{"compound": "near-interfacial V_O in an amorphous Y2O3/SiO2 bilayer, both layers amorphous", "system": "3.7 Å into the amorphous Y2O3 from interface 1, at a site bonded to 3 Y", "method": "r2SCAN meta-GGA", "remark": "one site in one model; shallow levels aren't counted; a lower structure may be missing", "lowest-formation-energy charge state with the Fermi level at the valence band edge of amorphous Y2O3 [e]": 2, "most stable charge state when EF lies at the CBM of a-Y2O3 [e]": 0.00}